Calculated properties

r²SCAN with HSE06 band edges run on orthorhombic Sr2LaGaO5 in Fmmm, vanadium incorporated on the Ga sublattice finished: ZPL position for hole capture by a center of charge +1 = 2.52 eV, relaxation energy for hole capture in charge state +1 = 1.15 eV, ⟨ħω⟩ (h⁺ capture, initial q = +1) = 74 meV, lower bound on the Huang–Rhys factor S for hole capture in charge state +1 = 15.7, classical hole capture barrier from the configuration coordinate diagram (initial charge +1) = 0.40 eV, photoluminescence peak energy for radiative recombination of a valence-band hole with the defect in charge state +1 = 1.36 eV
r²SCAN run on tetragonal Nb2AuIn in I4/mmm finished: unsigned quadrupole coupling constant (QCC) of Au = 339 MHz, highest NQR transition frequency for Au = 170 MHz
r²SCAN with spin–orbit coupling run on tetragonal Co2MoSi in P4/mmm finished: orbital moment μL of Co for spins parallel to the c axis = 0.012 μ_B
G0W0 from r²SCAN, plus r²SCAN's shift by spin-orbit coupling run on tetragonal FeGa3 (iron trigallide) in P42/mnm, at the r2SCAN geometry finished: calculated minimum direct energy gap = 0.83 eV
HSE06 run on orthorhombic Ba2BiInSe5 in Cmc21, point defect V_Bi (remark: further charges may be stable) finished: ε(3+/+) − Ev = 0.24 eV
r²SCAN with spin–orbit coupling run on FeCoNiIr in Pmmm finished: orbital moment of Fe for a-axis magnetisation = 0.091 μ_B, orbital moment of Ni for a-axis magnetisation = 0.030 μ_B, orbital moment of Ir for a-axis magnetisation = 0.083 μ_B, orbital moment μL of Fe for spins parallel to the c axis = 0.071 μ_B
r²SCAN with spin–orbit coupling run on tetragonal Sr3Mn2O7 in I4/mmm finished: orbital moment μL of Mn for spins parallel to the c axis = -0.016 μ_B, Mn orbital moment for magnetization along [110] = -0.014 μ_B
r²SCAN run on cubic NaCaTlPb in F-43m finished: Fermi-level density of states g(EF) in the presence of SOC = 0.07 per eV per atom